First-principles data

| Compound | Symmetry | Functional | Remark | Result |
|---|---|---|---|---|
| Zr$_{3}$SiC$_{2}$ | #194 | DFT-r2SCAN | - | density 5.93 g/cm³; energy above competing phases 76 meV/atom; cohesive energy 7.08 eV/atom; states at Fermi level 0.28 per eV per atom |
| KGd4H3Br8 | P-6m2 | DFT-r2SCAN | - | shear modulus 12 GPa; Young's modulus 28 GPa |
| TiTaMn$_{4}$ | #186 | DFT-r2SCAN | - | energy of formation -0.08 eV/atom |
| NbCr$_{2}$C$_{2}$(01-13) slab | #164 | DFT-r2SCAN | - | work function 4.01 eV |
| FeGeS$_{2}$ | #2 | r2SCAN+rVV10 | - | theoretical band gap 0.00 eV |
| Sr4ON2 | Fd-3m | DFT-r2SCAN | - | energy of formation -1.28 eV/atom |
| HfV4O6 | Pnma | r2SCAN+U | - | bulk modulus 165 GPa |
| K$_{7}$PbBi$_{2}$B$_{15}$O$_{30}$ | #155 | r2SCANh | - | net moment 0.00 μB/atom |
| InV$_{3}$O$_{8}$ | #15 | a test of r2SCAN+U's magnetic order (no splitting calculated) | not an altermagnet | mean altermagnetic splitting in HSE06 0.000 eV |
| TiTa$_{3}$N$_{6}$ | #193 | DFT-r2SCAN | - | energy of formation -0.97 eV/atom |
| LiGaBr4 | P21/c | r2SCAN+rVV10 | - | theoretical least direct gap 3.98 eV |
| SbI$_{2}$Cl | #2 | r2SCAN+rVV10 | - | shear modulus 4 GPa; Young's modulus 10 GPa |